First-principles data

We ran r²SCAN+rVV10 on Sc₃KO₅ in C2/m and found that its mass per unit volume is 3.27 g/cc, its decomposition energy (negative if stable) is 82 meV/atom and its cohesive energy is 6.55 eV/atom.

We ran r²SCAN on La₂₃RuO₄₈ in Pm and found that its mass per unit volume is 6.09 g/cc, its decomposition energy (negative if stable) is 68 meV/atom and its cohesive energy is 6.24 eV/atom.

When Mn2ScTaO6 in R3 is calculated with r²SCAN+U, the mass per unit volume is 6.17 g/cc and the decomposition energy (negative if stable) is 8 meV/atom.

We ran r²SCAN on CuBiO₂ in P2₁/m and found that its mass per unit volume is 7.83 g/cc, its decomposition energy (negative if stable) is 49 meV/atom and its cohesive energy is 3.93 eV/atom.